Formula, Symmetry, System, Method, Remark, Result
Mg2CdO3, #47, -, HSE06, doubtful: it includes the strain energy of another functional's geometry, formation energy -2.1 eV/atom
TaNi5, #189, under uniaxial strain of -1.5% in the [0001] direction, optB86b-vdW, -, "density of states within about 0.2 eV of the Fermi level 0.755 states/eV per atom; energy relative to the unstrained cell 2.415 meV/atom; uniaxial stress, positive in tension -4.515 GPa"
Mg3Zn2O5, I4/mmm, -, PBEsol, -, lowest optical phonon at the zone centre (negative if imaginary) 115.1 cm⁻¹; mean lattice thermal conductivity at 300 K 13.07 W/(m K); lattice thermal conductivity across the c axis at 300 K 14.55 W/(m K); mean lattice thermal conductivity at 300 K with a single isotope of each element 13.34 W/(m K)
ordered Hg0.2Zn0.8Te0.8S0.2, #82, -, PBEsol, -, lowest optical phonon at the zone centre (negative if imaginary) 44.37 cm⁻¹
WPtAg, P4/nmm, +1.2% biaxial strain in the (001) plane, HSE06, without LO-TO splitting, highest zone-center phonon frequency 222 cm-1
Ga3In2N4Sb, #8, -, HSE03, -, density of states within about 0.2 eV of the Fermi level 0.083 states/eV per atom
Be2SnGeP4, I-4, -, PBEsol, doubtful, static dielectric constant 13
Rb2GeF2Cl4, #139, in the unit cell of Cs2GeF2Cl4, r2SCAN, without LO-TO splitting, highest zone-center phonon frequency 596 cm-1
Mg3Cu2In, #123, "(001) biaxial strain, ε = +1.5%", PBEsol+SOC, -, density of states within about 0.2 eV of the Fermi level 0.301 states/eV per atom
HfTi2GeC4, #156, -, PBEsol, doubtful, hole mass (harmonic mean over directions) 0.987 m_e
ordered SnSe0.5S0.25Te0.25, #65, in the unit cell of Pb4Se2STe, r2SCAN, -, mean distance to the nearest neighbour 3.056 Å; mean distance from the Sn site to its 6 nearest neighbours 3.109 Å
Sn3Pb3Si2, #156, "(0001) biaxial strain, ε = +0.5%", r2SCAN, -, "density of states within about 0.2 eV of the Fermi level 0.184 states/eV per atom; energy relative to the unstrained cell 0.334 meV/atom; mean in-plane stress, positive in tension 0.387 GPa"
Al5Sb3As2, Cm, -, LDA, -, hole mass (harmonic mean over directions) 0.211 m_e
BaZnO2, #63, at a pressure of 10 GPa, r2SCAN, -, mean lattice thermal conductivity at 300 K 8.271 W/(m K); mean lattice thermal conductivity at 300 K with a single isotope of each element 8.362 W/(m K)
ZnPd5Al4, #123, in the unit cell of MgPd5Al4, PBEsol, -, resistivity from phonons at 300 K (in the basal plane) 10.54 μΩ cm; resistivity from phonons at 300 K (along c) 10.98 μΩ cm; electron-phonon coupling constant λ 0.479; electrons' mean free path at 300 K 10.78 nm
BeCN2, I-4m2, +3% biaxial strain in the (001) plane, HSE06+BSE, -, binding energy of the lowest direct exciton 1.117 eV; refractive index at 589 nm with excitons 1.987
ordered MnIn0.5Al0.5, #123, in the unit cell of Mn2InGa, AM05, -, density of states within about 0.2 eV of the Fermi level 0.449 states/eV per atom; mean Fermi velocity 4.023 10⁵ m/s; spin polarisation near the Fermi level -24.54 %; largest spin moment on one atom 2.417 μB
ordered Hg0.2Cd0.6Zn0.2Te, #160, -, LDA, doubtful: it includes the strain energy of another functional's geometry, formation energy -0.3 eV/atom
RaAlO6I, P312, -, LDA, -, volume 14 Å³/atom
MgPtCu4, #216, -, r2SCAN, -, formation energy -0.2 eV/atom
Ta3Cu2, #139, -, LDA, -, density of states within about 0.2 eV of the Fermi level 0.565 states/eV per atom
SrSi2-type BaSi2, -, "(111) biaxial strain, ε = -1%", PBEsol, -, lowest optical phonon at the zone centre (negative if imaginary) 54.99 cm⁻¹
NbRuMo4, #156, -, PBEsol, -, theoretical band gap 0.0 eV
In2Al4N3Sb3, #156, -, MACE-MPA-0 (machine-learned potential), doubtful: it relaxed to a cell whose proportions differ from the given one's by over 8%, lowest optical phonon at the zone centre (negative if imaginary) 28.15 cm⁻¹
Cs3F2Cl, #164, -, PBEsol, doubtful, hole mass (harmonic mean over directions) 3.667 m_e
HfZr2MoN4, #187, -, PET-MAD-S 1.6 (machine-learned potential), -, lowest optical phonon at the zone centre (negative if imaginary) 97.75 cm⁻¹
Fe5Sn, Cmmm, -, r²SCAN+rVV10, -, theoretical band gap 0.0 eV
InCu2SiS4, #121, -, TM, doubtful: it includes the strain energy of another functional's geometry, formation energy -0.4 eV/atom
NbVP, P-62m, -, HSE06, doubtful: it includes the strain energy of another functional's geometry, formation energy -1.0 eV/atom
wurtzite ZnTe, #186, "(10-10) biaxial strain, ε = -0.75%", r2SCAN, -, "energy relative to the unstrained cell 0.978 meV/atom; mean in-plane stress, positive in tension -0.736 GPa"
CuAlCOCl4, #2, under uniaxial strain of +0.5% in the [100] direction, ωB97X, doubtful: the cell may not be fully relaxed, theoretical smallest direct gap 10.82 eV
ordered Cd0.75Zn0.25Se0.75Te0.25, #8, at a pressure of 4.5 GPa, PBEsol, -, volume 26 Å³/atom